DFT results

A Bi dopant on a Ga site (BiGa) in ordered Ga0.5Al0.5Sb in P-4m2, tetragonal (chemically ordered alloy) was studied in DD-RSH-CAM, where its nearest-neighbour distance d_NN of Bi (neighbour: Sb), charge +2 equals 2.87 Å, its Bi off-site displacement, q = +2 equals 0.02 Å, its nearest-neighbour distance d_NN of Bi (neighbour: Sb), charge +1 equals 2.92 Å, its Bi off-site displacement, q = +1 equals 0.03 Å, its nearest-neighbour distance d_NN of Bi (neighbour: Sb), charge 0 equals 2.95 Å and its Bi off-site displacement, q = 0 equals 0.10 Å.